First-principles data

crystal  symmetry  method  remark  electron effective mass m* [m0]
MgBiS$_{2}$I  No. 12  r²SCAN+D3(BJ)-ATM  -  0.40
IrInS  Pmn21  PBEsol  doubtful  0.65
BaCaAg$_{2}$AsP  No. 12  r2SCAN  doubtful  0.65
Mg$_{2}$CdZnSeS$_{3}$  No. 8  r2SCAN  -  0.22
GaNbO$_{4}$ (gallium niobate)  No. 30  LDA  doubtful  1.42
SrHOI  No. 186  r2SCAN  -  0.36
Ga4TeS3H4  P1  HSE06+D3(BJ)  -  0.44
Sb2Te5  Fdd2  rev-vdW-DF2  -  0.62